Simulation summary

compound	system	theory	nearest-neighbor Ti–N distance [Å]	spring constant for stretching between titanium and the closest nitrogen atom [eV/Å²]	distance from Ti to each of its 2nd to 3rd closest N neighbors [Å]	k_stretch(Ti–N) for the 2nd–3rd closest N atoms to Ti [eV/Å²]	interatomic distance r between Ti and its 4th–5th closest N atoms [Å]	k_stretch(Ti–N) for the 4th–5th nearest N [eV/Å²]
AlN (aluminium nitride)	Ti interstitial defect, net charge: +2, number of unpaired electrons: 2	r2SCAN	2.00	11.7	2.16	6.5	2.26	3.3